Calculated properties

- monoanion [Cu(C2H3O2)3(H2O)2]⁻ in water solution, square pyramidal, doublet, ligand bound by 3 carboxyl O; ligand, in any protonation state: acetate: ωB97M-V/SMD//B3LYP-D4 with no outer waters min. Wiberg BO for Cu–O(carboxyl) 0.21, WBI_max for Cu–O(carboxyl) 0.22, smallest Wiberg bond order among the Cu–OH2 bonds 0.06, largest Cu–water Wiberg bond order 0.19